DFT results

With r²SCAN, we obtain for Cr substituting for Si (Cr(Si)) in 4H-SiC (on the 2b site with 4 C neighbours at a mean 1.89 Å) a d_NN(Cr–C) at q = +1 of 1.90 angstrom, a Cr displacement from the ideal lattice site, charge state +1 of 0.01 angstrom, a d_NN(Cr–C) at q = -1 of 1.99 angstrom and a Cr displacement from the ideal lattice site, charge state -1 of 0.02 angstrom.